Calculated properties

Task: estimate the HSE result for a Ti substitutional on In (Ti_In) in InP (indium(III) phosphide) (sublattice concentration 1/16) (remark: doubtful).
Answer: calculated widest gap near the Fermi level 0.804 eV
Experiment gives undoped InP (zincblende, F-43m) a band gap of 1.42 eV (0 K).

Task: estimate the ωB97X result for MnFe2Al in I4/mmm.
Answer: calculated widest gap near the Fermi level 4.158 eV, calculated gap between filled and empty levels 4.158 eV and largest spin moment on one atom 2.971 μB

Q: What does HSE give for a sheet of GeS?
A: The calculated widest gap near the Fermi level is 3.272 eV and the calculated gap between filled and empty levels is 3.272 eV.

Task: estimate the HSE result for a neutral P interstitial in Ca2GeP2 in Cmc21 (30-atom cell).
Answer: calculated widest gap near the Fermi level 0.691 eV and calculated gap between filled and empty levels 0.000 eV

Q: What does evGW@r2SCAN give for MgCu2SiS3Se in Cm?
A: The calculated widest gap near the Fermi level is 2.562 eV and the calculated gap between filled and empty levels is 2.562 eV.

Task: estimate the HSE result for a Sr substitutional on Ba (Sr_Ba) (9-fold site) in BaGe2 (barium digermanide) in Pnma (sublattice concentration 1/16).
Answer: calculated widest gap near the Fermi level 1.096 eV and calculated gap between filled and empty levels 1.096 eV
Experiment gives undoped BaGe2 (orthorhombic, Pnma) a band gap of 1.0 eV.

Q: What does RS-DDH give for N substituting for S (site 4 of 4) in K4PdP2S8 in P-1 (1 in 16)?
A: The calculated widest gap near the Fermi level is 2.727 eV, the calculated gap between filled and empty levels is 2.727 eV, the net spin moment of the cell is 1 μB and the largest spin moment on one atom is 0.487 μB.

Task: estimate the r²SCAN result for a B substitutional on Ga (B_Ga) in Ga2S2Te in I41md (sublattice concentration 1/12).
Answer: calculated widest gap near the Fermi level 2.321 eV and calculated gap between filled and empty levels 2.321 eV

Q: What does GAM give for N substituting for Se (site 2 of 2) in Cd3SSe2 in P31m (8.33% N)?
A: The calculated widest gap near the Fermi level is 0.625 eV and the calculated gap between filled and empty levels is 0.000 eV.

Q: What does M08-HX give for a Sb substitutional on P (Sb_P) in Ba4P2S in I41/amd (sublattice concentration 1/8)?
A: The calculated widest gap near the Fermi level is 2.760 eV and the calculated gap between filled and empty levels is 2.760 eV.

Task: estimate the HSE06+D3(BJ) result for Pt2S3Se in P3m1.
Answer: calculated widest gap near the Fermi level 0.779 eV and calculated gap between filled and empty levels 0.779 eV

Task: estimate the HSE result for a neutral Sc vacancy defect (Vac_Sc) (site 2 of 2) in Sc2In3AlN6 in Pmm2 (48 atoms per supercell).
Answer: calculated widest gap near the Fermi level 1.048 eV, calculated gap between filled and empty levels 0.000 eV and largest spin moment on one atom 0.449 μB